VFeSe4 (Cm) by r²SCAN+rVV10 => site moments (Fe) 1.80 μB, site moments (V) -0.75 μB
ZnAu3La2Si4 (P-4m2) by r²SCAN => bulk modulus 110 GPa
Fe4ZrCaSi4 (P4/mmm) by r²SCAN => quadrupole coupling size (Zr) 8.61 MHz, highest NQR line (Zr) 2.58 MHz, field gradient Vzz (Fe) 0.52 ×10²¹ V/m², field gradient's asymmetry (Fe) 0.08
NiLi2H5 (Cmcm) by r²SCAN => nearest neighbours (Ni–H) 1.49 Å, nearest neighbours (Li–H) 1.83 Å